Calculated properties

TaPd6Sb (P4/mmm) by MACE-MPA-0 (machine-learned potential) => G_VRH 52.05 GPa, Young's modulus (Voigt–Reuss–Hill average) 140.1 GPa, C11 231.5 GPa, C12 120.7 GPa, C13 114.4 GPa, C33 207.8 GPa
SrMg3SiN4 (Cm) by r2SCAN => G_VRH 79.87 GPa, Young's modulus (Voigt–Reuss–Hill average) 196.8 GPa, Poisson's ratio from the Hill-averaged bulk and shear moduli 0.232, speed of sound (longitudinal, polycrystalline) 7.978 km s⁻¹, polycrystalline transverse sound velocity 4.711 km s⁻¹